Calculated properties

Within r²SCAN+rVV10, triclinic C$_8$H$_{20}$N$_6$NiS$_2$ [P$\bar{1}$] is found to have an effective mass of holes at 7° to the a-axis of 8.3 m_e and a hole effective mass m$_h$* at 6° to the [011] axis of 47 m_e.
Within r²SCAN, orthorhombic BaCuS$_3$Y [Cmcm] is found to have a hole eff. mass (a direction) of 0.56 m_e, a hole effective mass along [001] of 1.5 m_e and a hole eff. mass (b direction) of 2.3 m_e.
AgPuS2 [P21/m] was studied in r²SCAN, where its hole effective mass at 11° from the c axis equals 4.5 m_e, its hole eff. mass (b direction) equals 12 m_e and its hole effective mass at 11 degrees from the direction perpendicular to the bc plane equals 47 m_e.
orthorhombic Cs$_2$LiPS$_4$ [Fddd] was studied in r²SCAN+rVV10, where its hole eff. mass (b direction) equals 2.0 m_e, its hole eff. mass (a direction) equals 2.0 m_e and its hole effective mass along [001] equals 8.6 m_e.
monoclinic HInS [C2/m] was studied in r²SCAN+rVV10, where its hole effective mass at 6° from the c* axis equals 1.3 m_e, its effective mass of holes at 6° to the a-axis equals 5.4 m_e and its hole eff. mass (b direction) equals 5.8 m_e.
Within r²SCAN, rhombohedral Cs$_2$F$_{12}$LiRh$_3$ [R$\bar{3}$m] is found to have a basal-plane hole effective mass of 8.2 m_e and a hole effective mass along [001] of 45 m_e.
Within r²SCAN, rhombohedral F$_6$KN [R$\bar{3}$m] is found to have a basal-plane hole effective mass of 8.4 m_e and a hole effective mass along [001] of 4.6 m_e.
Within r²SCAN, Tl2VTe3O12 [R-3m] is found to have a basal-plane hole effective mass of 23 m_e and a hole effective mass along [001] of 24 m_e.
monoclinic Br$_8$Ga$_2$Ra [C2/m] was studied in r²SCAN+rVV10, where its hole eff. mass (b direction) equals 0.78 m_e, its hole effective mass m$_h$* at 7° to the [10$\bar{1}$] axis equals 4.2 m_e and its hole effective mass m$_h$* at 22° to the [101] axis equals 9.5 m_e.
Within r²SCAN+rVV10, orthorhombic AgBr$_4$HgLi [Imma] is found to have a hole eff. mass (a direction) of 1.3 m_e, a hole effective mass along [001] of 3.5 m_e and a hole eff. mass (b direction) of 9.6 m_e.
Cs5BrF4 [C2/m] was studied in r²SCAN+rVV10, where its hole eff. mass (b direction) equals 1.0 m_e.
Within r²SCAN, monoclinic K$_3$O$_{12}$S$_3$Yb [Cc] is found to have a hole effective mass m$_h$* at 10° to the [101] axis of 22 m_e and an effective mass of holes in the [10$\bar{1}$] direction of 33 m_e.
C2H15MgNO11S [P-1] was studied in r²SCAN+rVV10, where its hole effective mass at 5° from the normal to the ac plane equals 27 m_e.
Within r²SCAN+U, triclinic Cs$_4$Ni$_3$O$_6$ [P$\bar{1}$] is found to have an effective mass of holes at 17° to the a-axis of 3.4 m_e, a hole effective mass at 16° from the c* axis of 4.7 m_e and a hole effective mass at 8° from the normal to the ac plane of 16 m_e.
NaSm₃SiS₇ [P6₃] was studied in r²SCAN, where its basal-plane hole effective mass equals 2.2 m_e and its hole effective mass along [001] equals 1.9 m_e.
Within r²SCAN, tetragonal BaBe$_2$N$_2$ [I4/mcm] is found to have a basal-plane hole effective mass of 1.5 m_e and a hole effective mass along [001] of 37 m_e.
orthorhombic GeO [Pmn2$_1$] was studied in r²SCAN+rVV10, where its hole effective mass along [001] equals 0.28 m_e, its hole eff. mass (b direction) equals 0.59 m_e and its hole eff. mass (a direction) equals 0.94 m_e.
Within r²SCAN+U, tetragonal CaFeO$_6$Sn$_2$ [P4$_2$/nmc] is found to have a basal-plane hole effective mass of 17 m_e and a hole effective mass along [001] of 17 m_e.
Within r²SCAN, monoclinic F$_4$KSc [C2/m] is found to have a hole eff. mass (b direction) of 9.8 m_e and an effective mass of holes at 5° to the a-axis of 16 m_e.
hexagonal ordered Na$_3$Sb$_{0.5}$P$_{0.5}$ [P$\bar{6}$m2] was studied in r²SCAN+rVV10, where its basal-plane hole effective mass equals 0.91 m_e and its hole effective mass along [001] equals 28 m_e.
Within r²SCAN, rhombohedral K$_2$O$_6$SnTe [R3] is found to have a basal-plane hole effective mass of 16 m_e and a hole effective mass along [001] of 19 m_e.
Within r²SCAN+rVV10, C16H14BN6Tl [P21] is found to have a hole eff. mass (b direction) of 6.7 m_e, a hole effective mass along [001] of 25 m_e and a hole effective mass along a* of 46 m_e.
Within r²SCAN, M'-LuO$_4$Ta [P2/c] is found to have an effective mass of holes at 32° to the a-axis of 2.2 m_e, a hole eff. mass (b direction) of 2.3 m_e and a hole effective mass at 32° from the c* axis of 4.8 m_e.
Within r²SCAN+rVV10, CCl2F2 [Fdd2] is found to have a hole eff. mass (a direction) of 5.0 m_e, a hole effective mass along [001] of 20 m_e and a hole eff. mass (b direction) of 36 m_e.
Within r²SCAN+rVV10, rhombohedral Cl$_3$Cs$_8$F$_3$O [R$\bar{3}$m] is found to have a basal-plane hole effective mass of 17 m_e.
hexagonal FGd$_3$O$_{12}$Se$_4$ [P6$_3$mc] was studied in r²SCAN, where its basal-plane hole effective mass equals 2.7 m_e and its hole effective mass along [001] equals 4.1 m_e.
La3YSe6 [Pnnm] was studied in r²SCAN+rVV10, where its hole eff. mass (b direction) equals 0.29 m_e, its hole effective mass along [001] equals 0.98 m_e and its hole eff. mass (a direction) equals 1.0 m_e.
Within r²SCAN, monoclinic F$_7$IrLa [P2$_1$/c] is found to have a hole eff. mass (b direction) of 9.8 m_e and a hole effective mass at 13° from the c* axis of 49 m_e.
Within r²SCAN, monoclinic As$_2$FeRuTa$_2$ [Pm] is found to have a hole eff. mass (b direction) of 0.82 m_e, a hole effective mass at 11 degrees from the direction perpendicular to the bc plane of 0.86 m_e and a hole effective mass at 11° from the c axis of 1.0 m_e.
Within r²SCAN+rVV10, triclinic C$_{30}$H$_{32}$N$_2$O$_8$ [P$\bar{1}$] is found to have a hole effective mass along [001] of 2.9 m_e.
monoclinic MgNa$_2$O$_6$Pt$_2$ [C2/m] was studied in r²SCAN, where its effective mass of holes at 8° to the a-axis equals 1.2 m_e, its hole eff. mass (b direction) equals 2.5 m_e and its hole effective mass at 8° from the c* axis equals 6.6 m_e.
monoclinic Mg$_2$O$_{10}$P$_2$U [C2/m] was studied in r²SCAN, where its hole effective mass at 5° from the c axis equals 2.2 m_e, its hole eff. mass (b direction) equals 4.4 m_e and its hole effective mass at 5 degrees from the direction perpendicular to the bc plane equals 9.8 m_e.